{"compound": "splitting of H2* into 2 H* on Si-terminated Mo3Si(110) with Cl precoverage of 8.9 per nm²", "system": "slab cell with a surface area of 1.35 nm²", "method": "optB88-vdW//rev-vdW-DF2", "remark": "the same calculation in rev-vdW-DF2 missed its lab check on clean surfaces' barriers; the saddle has no imaginary mode on a rigid slab; the saddle is mainly another motion than the bond's breaking", "reaction barrier measured from the adsorbed reactant [eV]": 0.60, "Ea,rev (from separately adsorbed products) [eV]": 0.81, "apparent activation energy relative to the gas-phase reactant [eV]": 0.53}
{"compound": "SiBr3CH3* → SiBr2CH3* + Br* on the Si-terminated (10-11) surface of hexagonal MoSi2", "method": "r2SCAN+rVV10//rev-vdW-DF2", "remark": "the same calculation in rev-vdW-DF2 missed its lab check; the surface itself rearranges", "reaction barrier measured from the adsorbed reactant [eV]": 0.83, "apparent activation energy relative to the gas-phase reactant [eV]": 0.26}
{"compound": "Rh(CH2CHCH2)(CO)2* → Rh(CO)2* + CH2CHCH2* on Rh(211) precovered with 11.2 H atoms/nm²", "system": "slab cell with a surface area of 1.07 nm²", "method": "optB88-vdW//rev-vdW-DF2", "remark": "the same calculation in rev-vdW-DF2 missed its lab check on clean surfaces' barriers", "reaction barrier measured from the adsorbed reactant [eV]": 0.35, "apparent activation energy relative to the gas-phase reactant [eV]": -2.77}
{"compound": "scission of surface-bound CCHCHCC into surface-bound CHCC and CHC on Cu(111)", "method": "RPBE//rev-vdW-DF2", "reaction barrier measured from the adsorbed reactant [eV]": 2.21}
{"compound": "reaction Al(C2H5)3I* → Al(C2H5)2I* + C2H5* on Al/Cu-terminated η2-CuAl(001) (axes b < c < a)", "method": "optB88-vdW//rev-vdW-DF2", "remark": "the same calculation in rev-vdW-DF2 missed its lab check", "reaction barrier measured from the adsorbed reactant [eV]": 0.37}
{"compound": "reaction Al(iPr-amd)Cl* → AlCl* + iPr-amd* on Al/Cu-terminated θ-CuAl2(101)", "system": "iPr-amd: N,N'-diisopropylacetamidinate", "method": "RPBE//rev-vdW-DF2", "reaction barrier measured from the adsorbed reactant [eV]": 1.40}
{"compound": "the reaction Al(CH3)2ClF* → Al(CH3)ClF* + CH3* on Al/Ru-terminated RuAl(110)", "method": "RPBE//rev-vdW-DF2", "remark": "an adsorbate has partly split; the barrier may be too low, as DFT didn't follow the whole path", "reaction barrier measured from the adsorbed reactant [eV]": 0.14}
{"compound": "the reaction PH2* → PH* + H* on Al-terminated NiAl(100)", "method": "rev-vdW-DF2", "remark": "this method missed its lab check", "reaction barrier measured from the adsorbed reactant [eV]": 0.66}
{"compound": "HCl* → Cl* + H* elementary step on the (111) facet of CoSi2 (Si termination, 5.4 N/nm² precoverage)", "system": "slab cell with a surface area of 1.12 nm²", "method": "r2SCAN+rVV10//rev-vdW-DF2", "remark": "the same calculation in rev-vdW-DF2 missed its lab check on clean surfaces' barriers; the surface itself rearranges; the layer rearranges into a lower form than its reference; an adsorbed state may be short-lived; only a state on top of the layer, and a chemisorbed one may have been missed; counts from the reactant's rearranged layer; may include a further rebuilding of the surface; the layer is metastable", "reaction barrier measured from the adsorbed reactant [eV]": 0.17}
{"compound": "Al(CH3CH(CH2)CH3)F* → Al(CH3CH(CH2)CH3)* + F* on the Al-terminated D0_23-ZrAl3(110) surface", "method": "rev-vdW-DF2", "remark": "this method missed its lab check", "reaction barrier measured from the adsorbed reactant [eV]": 0.41}
{"compound": "the reaction Ru(C2H5)Cp(CO)2* → Ru(C2H5)Cp(CO)* + CO* on Ru(10-15) precovered with 4.1 C2H5 per nm²", "system": "1.69 nm² cell", "method": "RPBE//rev-vdW-DF2", "remark": "the reactant is unbound in this method, so this means little", "reaction barrier measured from the adsorbed reactant [eV]": 0.29}
{"compound": "WSi2(112) surface reaction SiH3Cl* → SiH2Cl* + H* (tetragonal structure, Si-terminated slab, 14.5 at./nm² of preadsorbed Si)", "system": "slab cell with a surface area of 1.24 nm²", "method": "RPBE//rev-vdW-DF2", "remark": "the surface itself rearranges; the layer rearranges into a lower form than its reference; an adsorbed state may be short-lived; the search may have missed a lower arrangement of the layer", "reaction barrier measured from the adsorbed reactant [eV]": 0.38}
{"compound": "fragmentation Hf(CH2)(CH3)(a) → Hf(CH3)(a) + CH2(a) on (210)-oriented HfSi with silicon termination (axis convention b < c < a)", "method": "RPBE//rev-vdW-DF2", "reaction barrier measured from the adsorbed reactant [eV]": 1.03}
{"compound": "reaction Co(iPr-dad)2* → Co(CH3CH(CH3)NCHCNCH(CH3)CH3)(iPr-dad)* + H* on Co/Si-terminated CoSi(100) precovered with 20.5 Co per nm²", "system": "1.56 nm² cell, iPr-dad: 1,4-diisopropyl-1,4-diazabutadiene", "method": "r2SCAN+rVV10//rev-vdW-DF2", "remark": "the same calculation in rev-vdW-DF2 missed its lab check on clean surfaces' barriers; the energy of spin polarization is rev-vdW-DF2's; the surface itself rearranges; DFT didn't follow the whole path; the slab's lower magnetic state isn't used; may be off by tenths of an eV, from the treatment of spin", "reaction barrier measured from the adsorbed reactant [eV]": 0.41}
{"compound": "the reaction Ir(acac)3* → Ir(CH3C(O)CC(CH3)O)(acac)2* + H* on Ir(211) precovered with 5.5 H per nm²", "system": "1.82 nm² cell, acac: acetylacetonate", "method": "rev-vdW-DF2", "remark": "this method missed its lab check on clean surfaces' barriers", "reaction barrier measured from the adsorbed reactant [eV]": 0.98, "ΔETS relative to the clean surface (gas-phase reference for both) [eV]": 1.60}
{"compound": "the reaction Hf(NH3)I4* → HfI4* + NH3* on Hf/N-terminated HfN(100)", "method": "r2SCAN+rVV10//rev-vdW-DF2", "remark": "the same calculation in rev-vdW-DF2 missed its lab check; only an estimate, as no saddle converged", "reaction barrier measured from the adsorbed reactant [eV]": 1.00}
{"compound": "decomposition of RuCl2(CO)3* to RuCl(CO)3* + Cl* on Ru/Si-terminated RuSi(110) in the CsCl structure type, preloaded with 10.3 H/nm²", "system": "slab cell with a surface area of 0.97 nm²", "method": "RPBE//rev-vdW-DF2", "reaction barrier measured from the adsorbed reactant [eV]": 0.18, "apparent activation energy relative to the gas-phase reactant [eV]": 0.05, "ΔETS relative to the clean surface (gas-phase reference for both) [eV]": 1.04}
{"compound": "formation of Mo(C6H6)(CO)2* and CO* from Mo(C6H6)(CO)3* on molybdenum (110) precovered with C6H6 at an areal density of 1.7 × 10¹⁴ cm⁻²", "system": "slab cell with a surface area of 1.75 nm²", "method": "rev-vdW-DF2", "remark": "this method missed its lab check on clean surfaces' barriers; the barrier may be too high, as the path starts above the reactants' lowest state", "reaction barrier measured from the adsorbed reactant [eV]": 0.70, "apparent activation energy relative to the gas-phase reactant [eV]": -4.70}
{"compound": "Cl transfer from adsorbed TiCl4 to the surface, leaving adsorbed TiCl3, on Si-terminated C54-TiSi2(111) already bearing 3.7 N(CH3)2 per square nanometer", "system": "slab cell with a surface area of 1.36 nm²", "method": "rev-vdW-DF2", "remark": "this method missed its lab check on clean surfaces' barriers; the surface itself rearranges; the layer rearranges into a higher form than its reference, and a lower one may exist", "reaction barrier measured from the adsorbed reactant [eV]": 1.26, "apparent activation energy relative to the gas-phase reactant [eV]": 0.59}
{"compound": "reaction SiH3CH3* → CH3* + SiH3* on Si-terminated IrSi(011) (axes b < a < c) precovered with 4.4 PF3 per nm²", "system": "slab cell with a surface area of 1.57 nm²", "method": "optB88-vdW//rev-vdW-DF2", "remark": "the same calculation in rev-vdW-DF2 missed its lab check on clean surfaces' barriers", "reaction barrier measured from the adsorbed reactant [eV]": 1.95, "apparent activation energy relative to the gas-phase reactant [eV]": 1.56, "ΔETS relative to the clean surface (gas-phase reference for both) [eV]": 0.36}
{"compound": "reaction Ni(CH2CHCH2)(Cp)* → Ni(CH2CHCH2)* + (Cp)* on Ni-terminated δ-Ni2Si(100) (axes b < a < c) precovered with 7.6 H per nm²", "system": "slab cell with a surface area of 1.05 nm²", "method": "RPBE//rev-vdW-DF2", "remark": "the layer rearranges into a higher form than its reference, and a lower one may exist; an adsorbate's ring lies on the surface, and has nearly left its metal; the reactant is unbound in this method, so this means little", "reaction barrier measured from the adsorbed reactant [eV]": 0.06}
{"compound": "SiH3Cl(ads) → SiH2Cl(ads) + H(ads) on Ti5Si3(0001) with mixed Si/Ti termination", "method": "optB88-vdW//rev-vdW-DF2", "remark": "the same calculation in rev-vdW-DF2 missed its lab check; the program warned about an electronic state; the saddle has no imaginary mode on a rigid slab; the barrier may be too low, as DFT didn't follow the whole path; it probably has a faster way to split", "reaction barrier measured from the adsorbed reactant [eV]": 0.35}
{"compound": "NiCl2* dissociation to NiCl* and Cl* on the Ni/Si-terminated NiSi(111) surface at a preadsorbed H coverage of 2.6 nm⁻²", "system": "slab cell with a surface area of 1.16 nm²", "method": "optB88-vdW//rev-vdW-DF2", "remark": "the same calculation in rev-vdW-DF2 missed its lab check on clean surfaces' barriers; the layer rearranges into a higher form than its reference, and a lower one may exist; it may split as it lands", "reaction barrier measured from the adsorbed reactant [eV]": 0.52}
{"compound": "reaction Mo((CH3)3CN)2(N(CH3)2)2* → Mo((CH3)3CN)(N(CH3)2)2* + (CH3)3CN* on Si-terminated Mo5Si3(110)", "method": "rev-vdW-DF2", "remark": "this method missed its lab check", "reaction barrier measured from the adsorbed reactant [eV]": 0.97, "apparent activation energy relative to the gas-phase reactant [eV]": -1.30}
{"compound": "the reaction RhCl(CO)2* → RhCl(CO)* + CO* on Al/Rh-terminated RhAl(110) precovered with 11.9 H per nm²", "system": "1.01 nm² cell", "method": "optB88-vdW//rev-vdW-DF2", "remark": "the same calculation in rev-vdW-DF2 missed its lab check on clean surfaces' barriers; the saddle has no imaginary mode on a rigid slab", "reaction barrier measured from the adsorbed reactant [eV]": 0.92, "apparent activation energy relative to the gas-phase reactant [eV]": -2.09, "ΔETS relative to the clean surface (gas-phase reference for both) [eV]": 1.02}
{"compound": "Al(acac)Cl2(a) → AlCl2(a) + acac(a) on Al-terminated Ni2Al3(10-11)", "system": "acac: acetylacetonate", "method": "rev-vdW-DF2", "remark": "this method missed its lab check; DFT didn't follow the whole path", "reaction barrier measured from the adsorbed reactant [eV]": 1.26, "apparent activation energy relative to the gas-phase reactant [eV]": -1.59}
{"compound": "H2* → 2 H* on the (111) facet of Al3Sc, Al/Sc-terminated and precovered with 4.3 N(CH3)2 per nm²", "system": "slab cell with a surface area of 1.16 nm²", "method": "rev-vdW-DF2", "remark": "this method missed its lab check on clean surfaces' barriers", "reaction barrier measured from the adsorbed reactant [eV]": 0.53, "Ea,rev (from separately adsorbed products) [eV]": 0.81, "apparent activation energy relative to the gas-phase reactant [eV]": 0.21}
{"compound": "SiH3N(CH3)2* → SiH2N(CH3)2* + H* on the Si-terminated NiSi2(111) surface with 5.2 CH2CHCH2/nm² preadsorbed", "system": "slab cell with a surface area of 1.15 nm²", "method": "RPBE//rev-vdW-DF2", "remark": "the surface itself rearranges; the layer has a lower arrangement that the search missed; the search may have missed a lower arrangement of the layer; the barrier may be too low, as DFT didn't follow the whole path; the reactant is unbound in this method, so this means little", "reaction barrier measured from the adsorbed reactant [eV]": 2.48}